Simulation summary

DFT (LDA) run on perovskite-phase CaTiO₃ with Na occupying 1 of the Ca sites and Ta occupying 1 of the Ti sites in 8 formula units, one SQS supercell relaxed to zero stress, P1 symmetry, pseudocubic a ≤ b ≤ c (remark: not checked against measurements; the perovskite cell's tilts and polarity may come from its cation order; the cell is polar, so this may be a frozen ferroelectric's response; includes local shifts around the defects) finished: ionic polarization from formal charges = 8.7 μC/cm²
r2SCAN+rVV10 run on P21/c HfO₂ co-doped with 3.12% Al and 3.12% Sc on the cation sublattice, charge-compensated by vacancies on 1.56% of O sites, fully relaxed, single Hf₃₀AlScO₆₃ SQS (remark: not checked against measurements) finished: Hill bulk modulus = 197 GPa, Hill shear modulus = 102 GPa
LAK on r2SCAN geometries run on a-InGaZnO₄ at a low density of 4.75 g/cm³, O atom (of those within 4 Å) whose 1s level changes most at an O vacancy (charge 0) (remark: such values missed their lab check; a learned potential made the glass; some sites aren't minima in HSE06; some sites include a lasting rearrangement of the glass) finished: size of the quadrupole coupling C_Q of ¹⁷O (mean over 32 sites) = 4.25 MHz, size of the quadrupole coupling C_Q of ¹⁷O (lowest of 32 sites) = 2.46 MHz, size of the quadrupole coupling C_Q of ¹⁷O (highest of 32 sites) = 5.74 MHz, scatter (1σ) of the size of the quadrupole coupling C_Q of ¹⁷O (over 32 sites) = 0.89 MHz
r2SCAN ΔSCF run on non-crystalline In-Zn oxide of metal composition In:Zn = 1:5, O atom (of a hydroxyl; neighbours Zn at 2.03 Å (which has 4 O), Zn at 2.13 Å (5 O), In at 2.19 Å (5 O); H at 1.011 Å; 1.01 Å from the defect) at interstitial H (charge -1; as a hydroxyl; nearest metals Zn at 2.5 Å, Zn at 2.6 Å, Zn at 2.6 Å, Zn at 2.7 Å and In at 2.7 Å) (remark: a learned potential made the glass; it may ionize in a larger cell; metals trap two of the electrons, and in HSE06 such forms are almost never as stable as charge +1; includes a lasting rearrangement of the glass; without the cell's charged background, about 0.2 eV higher per unit of positive charge) finished: core-level O 1s binding-energy shift (relative to its element's mean in the defect-free film) = 1.40 eV
ωB97X-D3(BJ) run on pre-reactive complex for gas-phase ligand exchange between WH₃Cl₂ and AlH₃ to form WH₄Cl and AlH₂Cl, total electron spin 1/2 finished: Al-Cl distance (bond that the reaction forms) = 4.08 Å, Al-Cl Mayer bond order (bond that the reaction forms) = 0.00
DD-PBE0 on HSE06 geometries run on zinc-blende indium phosphide in F-43m, No. 216, B_In-Hᵢ pair, charge 0, spin 1/2, about C3v symmetry, nucleus: In with 4 P at 2.55 to 2.56 Å, 6.29 Å from the atom with the most spin, mean of 3 alike (remark: this charge is never the stable one; the isotropic part lacks core polarization) finished: isotropic ¹¹⁵In hyperfine coupling a = 31.9 MHz, axial ¹¹⁵In hyperfine coupling b (A∥ = a + 2b) = 3.16 MHz
RPBE//r2SCAN+rVV10 run on α-AlF₃(01-12) decorated with a single added AlF₃ unit, reaction Al* + F* + Htfac(g) → Al(tfac)* + HF(g) (tfac = trifluoroacetylacetonate) at the added Al atom (originally bonded to 5 F), cell area 1.92 nm² (remark: not checked against measurements; a state may be metastable) finished: reaction energy of the ligand's uptake = 0.27 eV
DFT-HSE06 run on monoclinic hafnia in P2₁/c, No. 14, Al_Hf-W_Hf pair, charge -1, spin 1, about C1 symmetry, nucleus: Hf with 7 O at 2.04 to 2.25 Å, 3.45 Å from the atom with the most spin (remark: hardly checked against measurements for such a metal; the isotropic part lacks core polarization) finished: isotropic ¹⁷⁷Hf hyperfine coupling a = 7.57 MHz, axial ¹⁷⁷Hf hyperfine coupling b (A∥ = a + 2b) = 0.26 MHz
HISS run on O vacancy with 2 N in place of 2 O beside it near the interface of amorphous Al2O3 on β-Ga2O3(-201), at a depth of 1.1 Å inside the β-Ga₂O₃, measured from interface 1 (remark: one site in one model; a metastable level in HSE06; involves a charge at which two N have bonded as N2 or its anion; the defect moves or rebonds away from this site; includes a wider rearrangement of the stack; the same calculation in HSE06 missed its lab check) finished: transition level above valence band of β-Ga2O3 (+6/+5) = 2.58 eV, transition level above valence band of β-Ga2O3 (+5/+4) = 2.22 eV, transition level above valence band of β-Ga2O3 (+4/+3) = 2.47 eV
PBE0-D3(BJ) on r2SCAN+rVV10 geometries run on GeSe in non-crystalline form, reaction Ge-Ge + CH3OH → Ge-OCH3 + H-Ge of one molecule with one Ge-Ge bond, at one 2.55 Å bond selected for low transition-state energy, attacked Ge coordinated by 1 Se and 3 Ge, leaving Ge by 3 Se and 1 Ge, its other bonds at 110°, 110° and 127° to the breaking bond (remark: a learned potential made the glass) finished: computed gap of the cell at Γ (before the molecule comes) = 1.92 eV, computed gap of the cell at Γ (with the molecule beside it, before it reacts) = 1.80 eV, computed gap of the cell at Γ (in the product) = 1.97 eV
RPBE//rev-vdW-DF2 run on reaction Ir(MeCp)(cod)* → Ir(MeCp)* + cod* on Ir(211) precovered with 5.5 H per nm², 1.82 nm² cell, cod: 1,5-cyclooctadiene (remark: the barrier may be far too high, as the path may not begin at the reactant's lowest pose; a lower path may have been missed; any barrier to entering the layer is left out) finished: energy of the transition state relative to the gas-phase reactant = 1.30 eV
RPBE run on Zn diffusion along the Σ5 (210)[001] symmetric tilt grain boundary in bcc Mo (remark: the same calculation in r2SCAN missed its lab check; may depend on the cell's width) finished: migration barrier of the pair of substitutional Zn and a vacancy on Mo sites (along [1-20]) = 2.51 eV, migration barrier of the Zn interstitial or interstitialcy (along [001]) = 1.05 eV, migration barrier of the Zn interstitial or interstitialcy (along [1-20]) = 2.04 eV